AlN (aluminum nitride), Ge on the Al site neighboring a N self-interstitial, charge +1, spin 1/2, about Cs symmetry, nucleus: N with 1 N at 1.34 Å and 3 Al at 1.85 to 2.22 Å, part of the defect, 1.34 Å from the atom with the most spin | r2SCAN on HSE06 geometries (remark: in a test radical the isotropic part was over 25% off the all-electron value) | ¹⁴N isotropic hyperfine coupling constant: 13.6 MHz | ¹⁴N dipolar HFCC A_dip (A∥ = A_iso + 2A_dip): 16.0 MHz
monoclinic ZrO2 in P21/c, N on O's site next to N on O's site, charge +3, spin 1/2, on the O site with 3 Zr at a mean 2.09 Å and the O site with 3 Zr at a mean 2.09 Å, about C1 symmetry, nucleus: N with 1 N at 1.18 Å and 3 Zr at 2.36 to 2.86 Å, part of the defect and with the most spin, mean of 2 alike | HSE06 | ¹⁴N isotropic hyperfine coupling constant: 6.08 MHz | ¹⁴N dipolar HFCC A_dip (A∥ = A_iso + 2A_dip): 21.3 MHz | e²Qq/h (¹⁴N): 4.18 MHz | EFG asymmetry (V_xx − V_yy)/V_zz: 0.13 | spin density integrated over the atom's Voronoi cell: 0.390 electrons | local s-channel spin population (PAW-sphere projection): 0.006 electrons
β-N4Si3, Al on the Si site neighboring Al on the Si site, charge -1, spin 1/2, about Cs symmetry, nucleus: N with 3 Si at 1.74 to 1.75 Å, 2.84 Å from the atom with the most spin, mean of 2 alike | PBEsol on HSE06 geometries | ¹⁴N isotropic hyperfine coupling constant: 4.24 MHz | ¹⁴N dipolar HFCC A_dip (A∥ = A_iso + 2A_dip): 5.27 MHz | e²Qq/h (¹⁴N): -1.32 MHz | spin density integrated over the atom's Voronoi cell: 0.099 electrons
BN in F-43m, Si on B's site next to a vacancy of B, charge -1, spin 1/2, about Cs symmetry, nucleus: N with 2 B at 1.47 Å and 1 Si at 1.62 Å, 2.64 Å from the atom with the most spin | r2SCAN on HSE06 geometries (remark: in a test radical the isotropic part was over 25% off the all-electron value) | ¹⁴N isotropic hyperfine coupling constant: 4.86 MHz | ¹⁴N dipolar HFCC A_dip (A∥ = A_iso + 2A_dip): 1.84 MHz
GaN (gallium nitride), Rh on the Ga site, charge 0, spin 1, about C3v symmetry, nucleus: N with 3 Ga at 1.92 to 1.95 Å and 1 Rh at 2.07 Å, 2.07 Å from the atom with the most spin, mean of 3 alike | DD-PBE0 on HSE06 geometries | ¹⁴N isotropic hyperfine coupling constant: 12.2 MHz | ¹⁴N dipolar HFCC A_dip (A∥ = A_iso + 2A_dip): 3.40 MHz | e²Qq/h (¹⁴N): 0.51 MHz | spin density integrated over the atom's Voronoi cell: 0.185 electrons
rutile GeO2 in P4_2/mnm, #136, N on the O site neighboring N on the O site, charge -1, spin 1/2, about C1 symmetry, nucleus: N with 3 Ge at 1.90 to 1.92 Å, part of the defect and with the most spin | PBEsol on HSE06 geometries | ¹⁴N isotropic hyperfine coupling constant: 19.5 MHz | ¹⁴N dipolar HFCC A_dip (A∥ = A_iso + 2A_dip): 30.8 MHz | e²Qq/h (¹⁴N): 1.69 MHz | spin density integrated over the atom's Voronoi cell: 0.647 electrons
sinoite (N2OSi2), F on the O site neighboring N on the O site, charge +1, spin 1/2, about Cs symmetry, nucleus: N with 2 Si at 1.70 Å, part of the defect and with the most spin | r2SCAN on HSE06 geometries (remark: in a test radical the isotropic part was over 25% off the all-electron value) | ¹⁴N isotropic hyperfine coupling constant: 48.8 MHz | ¹⁴N dipolar HFCC A_dip (A∥ = A_iso + 2A_dip): 37.4 MHz
ZnO (zinc oxide), Ag on the Zn site neighboring N on the O site, charge 0, spin 1, about C1 symmetry, nucleus: N with 3 Zn at 1.97 to 2.08 Å and 1 Ag at 2.02 Å, part of the defect and with the most spin | r2SCAN on HSE06 geometries (remark: the ground state is unsure; in a test radical the isotropic part was over 25% off the all-electron value) | ¹⁴N isotropic hyperfine coupling constant: 29.1 MHz | ¹⁴N dipolar HFCC A_dip (A∥ = A_iso + 2A_dip): -11.2 MHz